Relaxed structures from a DFT study of Cr on Si's site at the C core of the Lomer edge dislocation in SiC (F-43m)

They can include metastable forms and reference structures, such as a clean host or a free molecule. Learned potentials proposed many of the starting structures, and made any amorphous part.

The defect in the dipole's cell (C280CrSi279, net moment 2 μB), relaxed in r2SCAN:
560
Lattice="15.3561 -15.482 -1.5404 15.3562 15.482 1.5401 0 0 12.3218" pbc="T T T"
Si 15.306 -13.819 0
C 16.963 -12.725 0
C 13.914 -12.646 0
Si 15.746 -9.395 0
Si 18.826 -9.443 0
Si 12.739 -9.315 0
Si 9.731 -9.202 0
C 20.431 -8.355 0
C 14.278 -8.26 0
C 17.313 -8.304 0
C 8.189 -8.191 0
C 11.272 -8.203 0
Si 6.648 -5.159 0
Si 9.726 -5.159 0
Si 12.735 -5.069 0
Si 15.731 -4.988 0
Si 18.819 -4.95 0
Si 21.964 -4.884 0
Si 25.12 -4.884 0
C 8.187 -4.174 0
C 5.177 -4.057 0
C 11.197 -4.056 0
C 14.164 -3.904 0
C 17.215 -3.86 0
C 20.338 -3.794 0
C 26.747 -3.796 0
C 23.541 -3.698 0
Si 7.035 -1.037 0
Si 9.336 -1.037 0
Si 4.172 -0.677 0
Si 12.198 -0.676 0
Si 1.117 -0.582 0
Si 15.251 -0.582 0
Si 18.353 -0.517 0
Si 28.719 -0.513 0.002
Si 21.533 -0.372 -0.004
Si 25.52 -0.384 -0.012
C 15.056 -14.906 1.54
Si 14.07 -11.558 1.542
Si 17.12 -11.632 1.54
C 18.758 -10.561 1.54
C 15.663 -10.487 1.541
C 12.683 -10.361 1.548
Si 8.188 -7.18 1.54
Si 11.273 -7.183 1.541
Si 14.287 -7.193 1.541
Si 17.324 -7.193 1.54
Si 20.434 -7.206 1.54
Si 23.543 -7.211 1.54
C 6.641 -6.174 1.54
C 9.734 -6.173 1.541
C 12.778 -6.115 1.541
C 15.788 -6.08 1.541
C 18.866 -6.076 1.54
C 21.987 -6.039 1.54
Si 8.186 -3.172 1.54
Si 5.248 -3.014 1.54
Si 11.123 -3.014 1.54
Si 14.04 -2.82 1.54
Si 17.095 -2.759 1.54
Si 20.252 -2.671 1.54
Si 26.826 -2.673 1.54
Si 23.536 -2.544 1.54
C 6.769 -2.046 1.54
C 9.602 -2.046 1.54
C 3.926 -1.758 1.54
C 12.445 -1.757 1.54
C 15.464 -1.67 1.54
C 18.558 -1.613 1.54
C 28.519 -1.612 1.54
C 21.765 -1.483 1.54
C 25.304 -1.49 1.54
Si 6.23 1.435 1.54
Si 10.143 1.435 1.54
Si 3.042 1.598 1.54
Si 13.332 1.598 1.54
Si 16.426 1.661 1.54
Si 19.456 1.755 1.54
Si 27.631 1.777 1.54
Cr 24.896 1.924 1.54
Si 22.299 2.072 1.54
C 8.187 2.408 1.54
C 4.776 2.655 1.54
C 11.598 2.655 1.54
C 14.769 2.756 1.54
C 17.828 2.827 1.54
C 20.731 3.038 1.54
C 26.412 3.112 1.54
C 23.597 3.314 1.54
Si 6.621 5.943 1.54
Si 9.754 5.942 1.54
Si 12.906 6.037 1.54
Si 15.988 6.083 1.54
Si 19 6.16 1.54
Si 22.011 6.27 1.54
C 8.187 7.107 1.54
C 11.3 7.126 1.54
C 14.42 7.174 1.541
C 17.459 7.215 1.54
C 20.467 7.271 1.54
Si 18.996 10.41 1.54
Si 12.91 10.53 1.54
Si 15.999 10.492 1.541
C 14.514 11.621 1.541
C 17.565 11.575 1.541
Si 15.307 -13.82 3.08
C 13.911 -12.651 3.08
C 16.964 -12.725 3.08
Si 15.746 -9.395 3.081
Si 18.826 -9.443 3.081
Si 12.74 -9.311 3.084
Si 9.73 -9.197 3.085
C 20.431 -8.355 3.081
C 14.279 -8.259 3.083
C 17.313 -8.304 3.081
C 8.187 -8.189 3.083
C 11.272 -8.2 3.084
Si 6.648 -5.159 3.08
Si 9.725 -5.158 3.081
Si 12.734 -5.069 3.081
Si 15.731 -4.988 3.081
Si 18.819 -4.95 3.081
Si 21.964 -4.884 3.081
Si 25.12 -4.884 3.081
C 8.186 -4.174 3.081
C 5.176 -4.057 3.08
C 11.196 -4.056 3.081
C 14.164 -3.904 3.081
C 17.215 -3.86 3.081
C 20.338 -3.794 3.081
C 26.746 -3.796 3.081
C 23.541 -3.698 3.081
Si 7.035 -1.037 3.08
Si 9.336 -1.037 3.08
Si 4.172 -0.677 3.081
Si 12.198 -0.676 3.08
Si 1.117 -0.583 3.081
Si 15.251 -0.582 3.08
Si 18.353 -0.517 3.08
Si 28.718 -0.513 3.078
Si 21.533 -0.373 3.084
Si 25.521 -0.384 3.093
C 5.893 0.377 3.081
C 10.479 0.378 3.081
C 2.792 0.515 3.081
C 13.578 0.515 3.08
C 16.666 0.575 3.081
C 19.76 0.669 3.081
C 27.304 0.678 3.079
C 22.716 1.049 3.097
Si 8.187 3.575 3.081
Si 4.904 3.76 3.081
Si 11.47 3.76 3.081
Si 14.612 3.849 3.081
Si 17.665 3.915 3.08
Si 20.622 4.096 3.079
Si 26.478 4.118 3.083
Si 23.569 4.28 3.08
C 6.595 4.781 3.081
C 9.779 4.781 3.081
C 12.974 4.919 3.081
C 16.072 4.99 3.08
C 19.063 5.103 3.079
C 22.028 5.261 3.078
C 25.079 5.286 3.088
Si 11.297 8.275 3.081
Si 14.408 8.286 3.08
Si 17.446 8.285 3.08
Si 20.461 8.294 3.079
C 9.742 9.442 3.081
C 12.865 9.403 3.081
C 15.944 9.398 3.08
C 18.955 9.363 3.08
Si 14.63 12.724 3.081
Si 17.687 12.661 3.081
C 16.261 13.812 3.081
C 24.3 1.005 3.168
C 15.063 -14.906 4.621
Si 14.07 -11.562 4.621
Si 17.12 -11.632 4.621
C 18.757 -10.562 4.621
C 15.662 -10.489 4.621
C 12.676 -10.371 4.622
Si 8.186 -7.178 4.622
Si 11.273 -7.18 4.622
Si 14.288 -7.192 4.622
Si 17.324 -7.193 4.621
Si 20.433 -7.207 4.621
Si 23.543 -7.212 4.621
C 6.639 -6.173 4.621
C 9.734 -6.172 4.622
C 12.778 -6.113 4.622
C 15.788 -6.08 4.622
C 18.866 -6.076 4.621
C 21.987 -6.04 4.621
Si 8.186 -3.172 4.621
Si 5.248 -3.015 4.621
Si 11.124 -3.014 4.621
Si 14.041 -2.82 4.621
Si 17.096 -2.759 4.621
Si 20.255 -2.671 4.622
Si 26.833 -2.676 4.624
Si 23.541 -2.546 4.623
C 6.769 -2.046 4.621
C 9.602 -2.046 4.621
C 3.926 -1.758 4.621
C 12.445 -1.756 4.621
C 15.465 -1.669 4.621
C 18.56 -1.613 4.621
C 28.523 -1.612 4.62
C 21.77 -1.487 4.623
C 25.318 -1.498 4.632
Si 6.23 1.435 4.621
Si 10.142 1.435 4.621
Si 3.043 1.597 4.621
Si 13.329 1.598 4.621
Si 16.42 1.661 4.621
Si 19.44 1.756 4.621
Si 27.641 1.761 4.621
Si 22.253 2.087 4.625
Si 24.83 2.087 4.635
C 8.186 2.408 4.621
C 4.776 2.655 4.621
C 11.597 2.655 4.621
C 14.765 2.756 4.621
C 17.818 2.828 4.621
C 20.701 3.047 4.622
C 26.382 3.053 4.621
C 23.543 3.322 4.625
Si 6.621 5.943 4.621
Si 9.753 5.942 4.621
Si 12.905 6.037 4.621
Si 15.987 6.083 4.62
Si 18.998 6.16 4.619
Si 22.008 6.272 4.619
C 8.187 7.107 4.621
C 11.3 7.126 4.621
C 14.42 7.175 4.621
C 17.458 7.215 4.62
C 20.465 7.272 4.619
Si 18.996 10.41 4.62
Si 12.91 10.53 4.621
Si 15.999 10.492 4.62
C 14.514 11.621 4.62
C 17.565 11.575 4.62
Si 15.31 -13.82 6.161
C 13.914 -12.651 6.161
C 16.965 -12.725 6.161
Si 15.745 -9.396 6.161
Si 18.825 -9.444 6.161
Si 12.736 -9.316 6.161
Si 9.729 -9.203 6.161
C 20.43 -8.356 6.161
C 14.276 -8.262 6.161
C 17.312 -8.305 6.161
C 8.187 -8.191 6.161
C 11.27 -8.203 6.161
Si 6.647 -5.158 6.161
Si 9.725 -5.157 6.161
Si 12.735 -5.067 6.161
Si 15.732 -4.986 6.161
Si 18.82 -4.95 6.161
Si 21.965 -4.884 6.162
Si 25.121 -4.885 6.162
C 8.186 -4.173 6.161
C 5.176 -4.056 6.161
C 11.197 -4.055 6.161
C 14.165 -3.903 6.161
C 17.216 -3.859 6.161
C 20.339 -3.794 6.162
C 26.749 -3.799 6.163
C 23.543 -3.699 6.162
Si 7.036 -1.037 6.161
Si 9.336 -1.037 6.161
Si 4.174 -0.677 6.161
Si 12.198 -0.676 6.161
Si 1.122 -0.583 6.161
Si 15.251 -0.582 6.161
Si 18.357 -0.517 6.161
Si 28.729 -0.516 6.161
Si 21.553 -0.368 6.161
Si 25.536 -0.369 6.164
C 5.894 0.377 6.161
C 10.479 0.378 6.161
C 2.795 0.515 6.161
C 13.578 0.515 6.161
C 16.667 0.576 6.161
C 19.764 0.671 6.161
C 27.323 0.673 6.161
C 22.731 1.064 6.163
C 24.362 1.065 6.174
Si 8.187 3.575 6.161
Si 4.904 3.76 6.161
Si 11.469 3.76 6.161
Si 14.61 3.849 6.161
Si 17.66 3.917 6.161
Si 20.611 4.1 6.161
Si 26.478 4.104 6.162
Si 23.545 4.29 6.163
C 6.595 4.781 6.161
C 9.779 4.781 6.161
C 12.973 4.919 6.161
C 16.069 4.991 6.161
C 19.056 5.107 6.161
C 22.014 5.27 6.161
C 25.074 5.274 6.162
Si 11.297 8.275 6.161
Si 14.407 8.286 6.161
Si 17.445 8.285 6.16
Si 20.46 8.295 6.16
C 9.742 9.442 6.161
C 12.865 9.403 6.161
C 15.944 9.398 6.16
C 18.954 9.363 6.16
Si 14.632 12.724 6.16
Si 17.688 12.66 6.161
C 16.263 13.811 6.161
C 15.063 -14.906 7.701
Si 14.07 -11.562 7.701
Si 17.12 -11.632 7.701
C 18.757 -10.562 7.701
C 15.662 -10.489 7.701
C 12.676 -10.371 7.701
Si 8.186 -7.178 7.7
Si 11.273 -7.18 7.7
Si 14.288 -7.192 7.7
Si 17.324 -7.193 7.701
Si 20.434 -7.207 7.701
Si 23.543 -7.212 7.701
C 6.639 -6.173 7.701
C 9.734 -6.172 7.701
C 12.779 -6.113 7.7
C 15.788 -6.08 7.701
C 18.866 -6.077 7.701
C 21.987 -6.04 7.701
Si 8.186 -3.172 7.702
Si 5.249 -3.015 7.702
Si 11.124 -3.014 7.701
Si 14.041 -2.82 7.701
Si 17.097 -2.758 7.701
Si 20.256 -2.669 7.701
Si 26.831 -2.672 7.701
Si 23.543 -2.543 7.701
C 6.77 -2.046 7.701
C 9.603 -2.046 7.702
C 3.927 -1.758 7.702
C 12.446 -1.757 7.701
C 15.466 -1.669 7.701
C 18.561 -1.613 7.701
C 28.526 -1.613 7.701
C 21.773 -1.484 7.701
C 25.316 -1.486 7.701
Si 6.231 1.435 7.701
Si 10.142 1.435 7.701
Si 3.044 1.598 7.701
Si 13.329 1.598 7.701
Si 16.42 1.661 7.701
Si 19.441 1.757 7.701
Si 27.647 1.759 7.701
Si 22.258 2.085 7.701
Si 24.835 2.088 7.701
C 8.186 2.408 7.701
C 4.776 2.655 7.701
C 11.597 2.655 7.701
C 14.765 2.756 7.701
C 17.818 2.828 7.701
C 20.704 3.047 7.701
C 26.387 3.051 7.701
C 23.545 3.324 7.701
Si 6.621 5.942 7.701
Si 9.753 5.942 7.701
Si 12.905 6.037 7.701
Si 15.986 6.083 7.701
Si 18.995 6.163 7.701
Si 22.003 6.277 7.701
C 8.187 7.107 7.701
C 11.3 7.126 7.701
C 14.419 7.175 7.701
C 17.456 7.217 7.701
C 20.461 7.275 7.701
Si 18.996 10.41 7.701
Si 12.912 10.528 7.702
Si 15.999 10.492 7.701
C 14.515 11.621 7.701
C 17.566 11.575 7.701
Si 15.308 -13.82 9.242
C 13.911 -12.651 9.242
C 16.964 -12.725 9.242
Si 15.746 -9.395 9.241
Si 18.826 -9.444 9.241
Si 12.74 -9.311 9.238
Si 9.73 -9.197 9.237
C 20.431 -8.356 9.241
C 14.279 -8.259 9.239
C 17.313 -8.304 9.241
C 8.187 -8.189 9.24
C 11.272 -8.2 9.238
Si 6.648 -5.159 9.242
Si 9.725 -5.158 9.242
Si 12.735 -5.069 9.241
Si 15.732 -4.987 9.241
Si 18.82 -4.951 9.241
Si 21.965 -4.885 9.241
Si 25.121 -4.885 9.241
C 8.187 -4.174 9.242
C 5.177 -4.057 9.242
C 11.197 -4.056 9.242
C 14.165 -3.904 9.241
C 17.215 -3.86 9.241
C 20.339 -3.795 9.24
C 26.749 -3.799 9.239
C 23.543 -3.699 9.24
Si 7.036 -1.037 9.242
Si 9.336 -1.037 9.242
Si 4.174 -0.677 9.242
Si 12.199 -0.676 9.242
Si 1.122 -0.583 9.242
Si 15.251 -0.582 9.242
Si 18.357 -0.517 9.241
Si 28.729 -0.516 9.242
Si 21.553 -0.368 9.241
Si 25.536 -0.369 9.238
C 5.894 0.377 9.242
C 10.479 0.378 9.242
C 2.795 0.515 9.242
C 13.578 0.515 9.242
C 16.667 0.576 9.242
C 19.764 0.671 9.242
C 27.323 0.673 9.241
C 22.73 1.064 9.239
C 24.362 1.065 9.229
Si 8.187 3.575 9.242
Si 4.904 3.76 9.242
Si 11.469 3.76 9.242
Si 14.61 3.849 9.241
Si 17.66 3.917 9.241
Si 20.611 4.1 9.241
Si 26.477 4.104 9.241
Si 23.545 4.29 9.24
C 6.595 4.781 9.242
C 9.779 4.781 9.242
C 12.973 4.919 9.242
C 16.069 4.991 9.242
C 19.056 5.107 9.241
C 22.014 5.27 9.241
C 25.074 5.274 9.241
Si 11.297 8.274 9.242
Si 14.408 8.286 9.242
Si 17.446 8.285 9.242
Si 20.46 8.295 9.243
C 9.743 9.441 9.242
C 12.866 9.402 9.242
C 15.944 9.398 9.242
C 18.954 9.363 9.242
Si 14.633 12.722 9.242
Si 17.689 12.66 9.242
C 16.264 13.811 9.242
C 15.057 -14.906 10.782
Si 14.07 -11.558 10.78
Si 17.12 -11.632 10.782
C 18.758 -10.561 10.782
C 15.663 -10.487 10.782
C 12.683 -10.361 10.774
Si 8.188 -7.18 10.782
Si 11.273 -7.183 10.781
Si 14.287 -7.193 10.781
Si 17.324 -7.193 10.782
Si 20.434 -7.207 10.782
Si 23.543 -7.212 10.782
C 6.641 -6.174 10.782
C 9.734 -6.173 10.782
C 12.778 -6.115 10.781
C 15.788 -6.08 10.781
C 18.867 -6.076 10.781
C 21.987 -6.039 10.781
Si 8.186 -3.172 10.782
Si 5.249 -3.015 10.782
Si 11.124 -3.014 10.782
Si 14.041 -2.82 10.782
Si 17.096 -2.759 10.781
Si 20.255 -2.671 10.78
Si 26.833 -2.676 10.778
Si 23.541 -2.546 10.779
C 6.77 -2.046 10.782
C 9.603 -2.046 10.782
C 3.927 -1.758 10.782
C 12.445 -1.757 10.782
C 15.465 -1.67 10.782
C 18.559 -1.613 10.782
C 28.523 -1.612 10.783
C 21.77 -1.487 10.779
C 25.318 -1.498 10.771
Si 6.23 1.435 10.782
Si 10.142 1.435 10.782
Si 3.043 1.597 10.782
Si 13.329 1.598 10.782
Si 16.42 1.661 10.782
Si 19.44 1.756 10.781
Si 27.641 1.761 10.781
Si 22.253 2.087 10.777
Si 24.83 2.087 10.768
C 8.186 2.408 10.782
C 4.776 2.655 10.782
C 11.597 2.655 10.782
C 14.765 2.756 10.782
C 17.818 2.828 10.781
C 20.701 3.047 10.78
C 26.382 3.053 10.782
C 23.543 3.322 10.778
Si 6.621 5.942 10.782
Si 9.753 5.942 10.782
Si 12.906 6.037 10.782
Si 15.987 6.083 10.782
Si 18.998 6.16 10.783
Si 22.008 6.272 10.784
C 8.187 7.107 10.782
C 11.3 7.125 10.782
C 14.42 7.174 10.782
C 17.458 7.215 10.783
C 20.465 7.272 10.784
Si 18.996 10.41 10.782
Si 12.912 10.528 10.781
Si 15.999 10.492 10.782
C 14.515 11.621 10.782
C 17.566 11.575 10.782
C 24.3 1.005 12.234
C 5.893 0.377 12.322
C 10.479 0.378 12.322
C 2.792 0.515 12.322
C 13.578 0.515 12.322
C 16.666 0.575 12.322
C 19.76 0.669 12.321
C 27.305 0.678 12.324
C 22.716 1.05 12.306
Si 8.187 3.575 12.322
Si 4.904 3.76 12.322
Si 11.47 3.76 12.322
Si 14.613 3.849 12.322
Si 17.665 3.915 12.322
Si 20.622 4.096 12.323
Si 26.478 4.118 12.319
Si 23.569 4.28 12.322
C 6.595 4.781 12.322
C 9.779 4.78 12.322
C 12.974 4.919 12.322
C 16.073 4.99 12.322
C 19.063 5.103 12.323
C 22.028 5.261 12.324
C 25.079 5.286 12.314
Si 11.297 8.274 12.322
Si 14.408 8.286 12.322
Si 17.446 8.285 12.322
Si 20.462 8.294 12.323
C 9.743 9.442 12.322
C 12.865 9.403 12.322
C 15.944 9.398 12.322
C 18.955 9.363 12.322
Si 14.632 12.724 12.323
Si 17.688 12.661 12.322
C 16.263 13.812 12.322
